First-principles data

Q: What does r²SCAN give for a neutral Ni-on-Rh antisite in RhFeNi2O6 [R3] (40-atom cell)?
A: The net spin magnetic moment per cell is 29 Bohr magnetons and the maximum local spin moment is 3.864 Bohr magnetons.

Task: estimate the PBEsol result for a (0001)-oriented hexagonal Cu3Ge surface [No. 194] (t_film = 12.5 Å).
Answer: surface energy 1.1 J/m^2

Task: estimate the AM05 result for a neutral vacant selenium site (Va_Se) (site 7 of 7) in monoclinic ordered Cd0.875Hg0.125Se0.875Te0.125 [No. 8] (pure-element reservoirs, 32-atom supercell) (remark: doubtful: it includes the strain energy of another functional's geometry).
Answer: formation energy 3.2 eV

Task: estimate the r²SCAN+SOC result for a neutral interstitial hydrogen atom (H_i) in tetragonal Hf4PdCu [No. 123] (54-atom simulation cell).
Answer: average DOS within approximately ±0.4 eV of the Fermi level 0.618 states/eV per atom

Q: What does r²SCAN give for tetragonal Y2TiIrSi2 [No. 115]?
A: The mean atomic volume is 19 Å3/atom.

Q: What does vdW-DF-C09 give for a neutral interstitial hydrogen atom (H_i) in tetragonal SrPtAl6 [No. 123] (32-atom simulation cell)?
A: The average DOS within approximately ±0.4 eV of the Fermi level is 0.279 states/eV per atom.

Task: estimate the r²SCAN result for triclinic Sc2CrReCSi2 [No. 1].
Answer: mean atomic volume 15 Å3/atom

Q: What does r²SCAN give for a molybdenum substitutional on vanadium (Mo_V) in tetragonal MgV2Ga4 [No. 139] (1 of 8 replaced) (remark: doubtful)?
A: The electron spin polarization in an energy window around EF is 2.13 %, the net spin magnetic moment per cell is 1.037 Bohr magnetons and the maximum local spin moment is 1.992 Bohr magnetons.

Task: estimate the HSEsol+SOC result for orthorhombic TlO4Cl [No. 62].
Answer: calculated direct gap Eg,dir 6.030 eV

Q: What does r²SCAN give for CaZnAsH [R-3m]?
A: The formation enthalpy is -0.8 eV atom⁻¹.

Q: What does PBE0-1/3 give for a silicon substitutional on gallium (Si_Ga) in monoclinic CrGaF4 [No. 15] (1 of 6 replaced) (remark: doubtful)?
A: The calculated max. energy gap near EF is 3.428 eV.

Q: What does AM05 give for an arsenic substitutional on phosphorus (As_P) (3-fold site) in hexagonal VNiP [No. 189] (1 of 9 replaced)?
A: The average DOS within approximately ±0.4 eV of the Fermi level is 0.950 states/eV per atom.

Task: estimate the r²SCAN result for a neutral vacant niobium site (Va_Nb) (site 1 of 4) in orthorhombic TaNb7N5 [No. 38] (pure-element reservoirs, 26-atom supercell).
Answer: formation energy 2.6 eV

Task: estimate the r²SCAN result for a neutral interstitial carbon atom (C_i) in tetragonal Zn3GeSb4 [No. 121] (32-atom simulation cell).
Answer: average DOS within approximately ±0.4 eV of the Fermi level 0.322 states/eV per atom

Task: estimate the HSEsol result for the (11-20) surface of Pb2SnS2Te [P-3m1] (4.3 Å film).
Answer: calculated energy band gap 2.0 eV

Task: estimate the HSE06 result for tetragonal Cs2ZnSnTe4 [No. 121].
Answer: average electron effective mass 0.44 m_e